Q: What does RPBE give for methanol adsorbed on clean Ru(10-10) (intact molecule, surface coverage 1.09 nm^-2) (remark: the same calculation in r2SCAN+rVV10 missed its lab check)?
A: The adsorption energy, negative when adsorption is favourable is -0.35 eV.

Q: What does r2SCAN+rVV10 give for WCl5 adsorbed on bare GaAs(110) (coverage 0.74 per nm², intact) (remark: this method missed its lab check)?
A: The adsorption energy, negative when adsorption is favourable is -1.75 eV.

Task: estimate the r2SCAN+rVV10 result for MeOH adsorbed on bare Ge(111), with adatoms and rest atoms (2×2) (intact molecule, surface coverage 0.60 nm^-2) (remark: this method missed its lab check).
Answer: adsorption energy, negative when adsorption is favourable -0.41 eV

Q: What does RPBE-D3//r2SCAN+rVV10 give for SiMe3(NMe2) adsorbed on Si(111), with one OH on each top Si atom (intact molecule, surface coverage 0.87 nm^-2) (remark: not checked against measurements; an idealized termination)?
A: The adsorption energy, negative when adsorption is favourable is -0.72 eV.

Task: estimate the optB88-vdW//rev-vdW-DF2 result for PF3 adsorbed on Si-terminated PtSi(011) (axes b < a < c) precovered with 10.1 Si per nm² (1.58 nm² cell) (remark: the same calculation in rev-vdW-DF2 missed its lab check on clean surfaces).
Answer: surface binding energy of the adsorbate, Eb (negative if bound) -0.36 eV

Q: What does HSE06-D3//r2SCAN+rVV10 give for hexafluorobutadiene adsorbed on chlorinated rutile TiO2(110), with 2.6 terminal Cl and 2.6 bridging Cl per nm² (intact molecule, surface coverage 0.87 nm^-2) (remark: not checked against measurements; depends on the slab's thickness)?
A: The adsorption energy, negative when adsorption is favourable is -0.88 eV.

Q: What does ωB97M-V//r2SCAN+rVV10 give for EtSH adsorbed on bare α-Al2O3(1-102) (intact molecule, surface coverage 0.82 nm^-2) (remark: not checked against measurements; at best metastable, as a reacted form is lower in r2SCAN+rVV10)?
A: The adsorption energy, negative when adsorption is favourable is -1.26 eV.

Q: What does rev-vdW-DF2 give for Al(CH3)Cl2 on the (100) surface of rhodium (remark: this method missed its lab check; some starts fell apart, so it may be short-lived)?
A: The surface binding energy of the adsorbate, Eb (negative if bound) is -2.34 eV and the formation energy taking Al(s), CH4(g), HCl(g) and H2(g) as the reference states is -3.87 eV.

Q: What does rev-vdW-DF2 give for iPrOH adsorbed on bare Al(111) (coverage 0.91 per nm², intact) (remark: the same calculation in r2SCAN+rVV10 missed its lab check)?
A: The adsorption energy, negative when adsorption is favourable is -0.64 eV.

Task: estimate the RPBE//rev-vdW-DF2 result for HI adsorbed on Mo(110) precovered with 2.7 CH2CHCH2 per nm² (1.12 nm² cell) (remark: the same calculation in rev-vdW-DF2 missed its lab check on clean surfaces).
Answer: surface binding energy of the adsorbate, Eb (negative if bound) -0.06 eV

Task: estimate the rev-vdW-DF2//r2SCAN+rVV10 result for SiMe3Cl adsorbed on GaN(0001), with H on three in four of the top Ga atoms (coverage 0.95 per nm², intact) (remark: not checked against measurements; the slab has an unscreened polarization field; at best metastable, as a reacted form is lower in r2SCAN+rVV10; a bond of the surface opens).
Answer: adsorption energy, negative when adsorption is favourable -0.84 eV

Q: What does optB88-vdW//rev-vdW-DF2 give for EtCpH adsorbed on Al/Ru-terminated RuAl(110) (EtCpH: 1-ethylcyclopentadiene) (remark: the same calculation in rev-vdW-DF2 missed its lab check)?
A: The surface binding energy of the adsorbate, Eb (negative if bound) is -2.05 eV and the E_f (vs. CH4(g), H2(g)) is 5.03 eV.